Calculated properties

| Formula | Space group | System | Functional | Remark | Result |
|---|---|---|---|---|---|
| reaction [Ag(NH3)(H2O)3]⁺ ⇌ [Ag(NH3)(OH)] + 2 H2O + H⁺ in aqueous solution | - | - | DLPNO-CCSD(T)/CBS//B3LYP-D4 plus ωB97M-V/SMD solvation with no outer waters and a literature proton hydration energy | the same calculation in ωB97M-V/SMD missed its lab check; the method's mean absolute error on like measurements is 4.4 log units | acidity constant pK_a at 25 °C 7.0 |
| Li-Pt compound LiPt | P-6m2, No. 187 | r2SCAN structure | r²SCAN + SOC | - | resistivity–mean free path product for transport along a, constant-λ approximation 7.82 ×10⁻¹⁶ Ω m²; ρλ along the c axis at constant λ 37.2 ×10⁻¹⁶ Ω m²; ρλ product (constant mean free path, from the direction-averaged conductivity) 10.6 ×10⁻¹⁶ Ω m² |
| zinc-blende GaP | F-43m | interstitial H, charge -1, no free-carrier scattering, 1e20 defects/cm³ | PBEsol (partly with r²SCAN force constants) + T-matrix and Boltzmann transport | the same calculation in r2SCAN missed its lab check on dopants that give free carriers; the defect's scattering is probably a little low; may not be converged in the phonon mesh | κL reduction at room temperature 64 %; extra thermal resistivity at room temperature 18 m K/kW |
| the reaction CH2C(O)CHCCHC* + O* → CHC(O)CHCCHC* + OH* on Ru(0001) | - | - | harmonic transition-state theory on RPBE//rev-vdW-DF2 | - | log₁₀(k1/s⁻¹), forward step, per site with θ = 1 for each adsorbed reactant, T = 200 °C -6.6; log₁₀(k1/s⁻¹), forward step, per site with θ = 1 for each adsorbed reactant, T = 300 °C -3.1; log₁₀(k1/s⁻¹), forward step, per site with θ = 1 for each adsorbed reactant, T = 400 °C -0.7; log10 of the reverse reaction rate per site in s⁻¹ at unit coverages and 300 °C 5.0 |
| a-Al2O3 with chemisorbed Mo(NtBu)2(NMe2) (OH: 7.2 nm⁻², bound through O, formed from Mo(NtBu)2(NMe2)2 + O-H* with HNMe2 released) | - | reaction Mo(NtBu)2(NMe2)* + H2 → MoH(NtBu)2* + HNMe2, 2.22 nm² cell, gas at 10 Pa | transition-state theory on rev-vdW-DF2//r²SCAN+rVV10 | not checked against measurements; one patch of a glass that a learned potential made; the precursor's own reaction is doubtful; the slab has a lower form | log10 of the net rate per site in s⁻¹ at 150 °C, ignoring competing reactions -12.8; log10 of the net rate per site in s⁻¹ at 250 °C, ignoring competing reactions -9.9; log10 of the net rate per site in s⁻¹ at 350 °C, ignoring competing reactions -7.9; log10 of the net rate per site in s⁻¹ at 450 °C, ignoring competing reactions -6.5 |
| CCHCHCHCC/t-WSi2(112) (Si-terminated) | - | - | r²SCAN+rVV10//rev-vdW-DF2 | the same calculation in rev-vdW-DF2 missed its lab check | E_f (vs. CH4(g), H2(g)) 8.38 eV |
| gaseous CH2(SiCl3)2 | - | name: bis(trichlorosilyl)methane | ωB97X-D3(BJ) | - | charge on each chlorine atom by Hirshfeld partitioning -0.08 e; charge on each silicon atom by Hirshfeld partitioning 0.35 e; Hirshfeld group charge of CH2 -0.15 e |
| N on O's site in amorphous Ga-Zn oxide (Ga:Zn = 1:1) | - | at an O site originally bonded to Ga at 1.92 Å, Ga at 1.96 Å, Zn at 2.00 Å, Zn at 2.21 Å | HISS | a learned potential made the glass; not checked against measurements, and a related check on crystals missed; one site in one model | energy change on filling the oxygen vacancy from ½N2 (charge 0 before and -1 after, Fermi level at the conduction band edge, negative if favourable) -1.89 eV; energy change on filling the oxygen vacancy from ½N2 (charge +2 before and -1 after, Fermi level at the conduction band edge, negative if favourable) -3.44 eV |
| fourth intermediate in the aqueous cleavage of the Si-N bond of Si(NH2)2(OH)-NHSiH3 (a cluster model of silicon nitride) by HF with H3O⁺ | - | 3 further explicit waters, etchant at 1 mol/L, its parts already together, associative path; at this point: adduct | B3LYP-D4/C-PCM | - | r(Si–N_leaving) 1.956 angstrom; Si–F bond distance (new bond) 1.704 angstrom; new bond–leaving group bond angle 88 deg |
| baddeleyite (zirconia) | - | Re_Zr defect, net spin 0 μB at charge -3 and 1 μB at charge -4, in a metastable form at charge -3 | DD-r²SCAN | one charge is never the lowest (negative U); a lower electronic state was found; such values missed their lab check | Eem for electron capture at q = -3 (vertical, if radiative) 0.51 eV; E_opt (vertical), electron photoionization to the conduction band from charge -4 2.52 eV |
| tetragonal (P42/nmc) phase of ZrO2 doped with Y on 12.5% of cation sites, with 3.12% of the O sites vacant for charge compensation | - | clamped to the polar phase's (111) plane at -2% biaxial strain, in its own lowest orientation, one quasi-random Zr28Y4O62 cell | DFT-LDA | not checked against measurements | smallest of the three pseudocubic lattice parameters 5.058 angstrom; intermediate axis length of the pseudocubic unit cell 5.062 angstrom; longest edge of the pseudocubic cell 5.074 angstrom |
| amorphous Si3N4 with 4.3 NH2 and 4.3 NH per nm² | - | reaction Hthd → thd* + H* (by O-H scission, opening one of the surface's Si-N bonds; Hthd = 2,2,6,6-tetramethyl-3,5-heptanedione (enol)), 2.33 nm² cell | r²SCAN+rVV10 | its edge-sharing tetrahedra may be unusually reactive; one patch of a glass that a learned potential made; the slab has a lower form | H–N bond length of the newly formed bond in the product 1.00 angstrom; O–Si bond length of the newly formed bond in the product 1.68 angstrom |
| CsCl-type RhAl(110) roughened by 0.75 monolayer of its own atoms on random lattice sites | - | mean of 2 samples, 100 Å² surface cell | LAK + Boltzmann transport | the same calculation in r2SCAN missed its lab check on pure metals; a wider cell would probably scatter more | 1 − p, with p the Fuchs specularity parameter (0 for specular reflection) 0.614; current-direction-averaged slope of film resistivity versus inverse thickness per surface, thick-film limit 17.99 μΩ cm nm; one surface's contribution to (ρ − ρ0)d in a thick film with current along [001] 22.56 μΩ cm nm; one surface's contribution to (ρ − ρ0)d in a thick film with current along [1-10] 13.50 μΩ cm nm |
| thermal ALD of IrAl on Al/Ir-terminated IrAl(110) from Ir(C2H4)2Cp, then Al(CH3)3, then H2 | - | doses: 10 Pa for 2 s then 100 Pa for 10 s then 100 Pa for 10 s, with 5 s purges | a mean-field microkinetic model on rev-vdW-DF2 (worse than guessing on published processes) | this model missed its lab check; the model has no sink for the precursor's carbon, so any that stays limits growth; no growth of IrAl, with solid C favoured; that may be false, as this functional puts deposition too far uphill; not yet steady | net growth per cycle (GPC) of Al at 100 °C 0.00 atoms/nm²; net growth per cycle (GPC) of Ir at 100 °C 0.045 atoms/nm² |
| gaseous Ru(SiH3)Cp(CO)2 | - | - | ωB97X-D3(BJ) | - | permanent electric dipole moment (μ) 4.08 D |
| Mo (molybdenum) | Im-3m, No. 229 | He_i at the pure screw dislocation, b = (1/2)⟨111⟩,, Burgers vector 1/2⟨111⟩, line along ⟨111⟩, one defect per 8.1 Å of line | GGA-PBEsol | - | shortest bond length of He at the dislocation core 1.84 angstrom; Löwdin atomic charge of He at the dislocation core 0.21 e; distance from the dislocation core center to the most stable site 0.7 angstrom; ΔV/V (Voronoi) of its most favorable site in the clean core 2.8 % |
| interstitial O in amorphous InGaZnO4 of low density (4.75 g/cm³) | - | at a site where it rests at charge 0 as a peroxide ion, with O bonded to Ga at 1.86 Å, and O bonded to Zn at 1.97 Å, In at 2.14 Å, Fermi level at the conduction band minimum, against ½O2 | HSE | a learned potential made the glass; not checked against measurements, and a related check on crystals missed; a single hole may be bound too weakly; one site in one model | E_f (q = -1) 0.32 eV |
| layered hexagonal phase of AlN with a lutetium cation fraction of 16.7%, constrained to stay flat | - | clamped to the wurtzite phase's (0001) plane at -1% biaxial strain, one quasi-random Al40Lu8N48 cell | r²SCAN+rVV10 | - | V per cation 20.20 Å^3; c/a axial ratio 1.458; mean of the two in-plane normal stresses (positive in tension) -34.8 GPa |
| gaseous [GaMe2(NH2)]2 | - | - | PBE0-D3(BJ) | - | coordination bond length Ga-C, central atom to ligand 1.965 angstrom; coordination bond length Ga-N, central atom to ligand 2.020 angstrom; intrinsic atomic orbital charge on the central Ga 0.91 e; central-atom Ga charge from Bader charge analysis 1.48 e; M···M distance (M = central atom) 2.942 angstrom |
| Cp adsorbed on Al-terminated γ-TiAl(110) | - | - | rev-vdW-DF2 | - | net charge of the adsorbed species by Bader analysis -0.75 e; adsorption-induced work function change at a coverage of one adsorbate per 1.37 nm² -0.05 eV; maximum harmonic vibrational wavenumber of the adsorbate 3141 cm^-1 |
| the gas-phase reaction [InBr3]2 → 2 InBr3 | - | - | a collision-limit estimate on ωB97M-V//PBE0-D3(BJ) | not checked against measurements | upper-bound log10 k(p→∞) at 200 °C, with k in s⁻¹ 6.3; upper-bound log10 k(p→∞) at 300 °C, with k in s⁻¹ 8.5; upper-bound log10 k(p→∞) at 400 °C, with k in s⁻¹ 10.0 |
| hydroxylated (101) face of α-cristobalite (SiO2) bearing 4.9 Q³ silanols per nm² | - | etch step (*O)Si(OH)3 + H2O(g) → *OH + Si(OH)4(g) (H2O breaking the last Si-O back bond, with a neighbouring group of the surface as the proton's relay; once the site has reacted with 2 H2O), 1.63 nm² cell | r²SCAN+rVV10 | this method missed its lab check on barriers | E(TS) − E(adsorbed reactants) 1.59 eV; TS energy relative to isolated reactants 0.84 eV; backward activation energy Ea,b (adsorbed products as reference) 1.30 eV |
| gas-phase dissociative electron attachment e⁻ + Hacnac → CH3NHC(CH3)CHCO + CH3⁻ | - | parent molecule: 4-methylamino-3-penten-2-one | ωB97M-V//ωB97X-D3(BJ) | not checked against measurements | thermochemical threshold Eth(0 K) 3.63 eV |
| gas-phase reaction YCl3 → YCl2 + Cl | - | - | a collision-limit estimate on PBE0-D3(BJ) | not checked against measurements | upper-bound log10 k(p→∞) at 200 °C, with k in s⁻¹ -39.2; upper-bound log10 k(p→∞) at 300 °C, with k in s⁻¹ -29.4; upper-bound log10 k(p→∞) at 400 °C, with k in s⁻¹ -22.5 |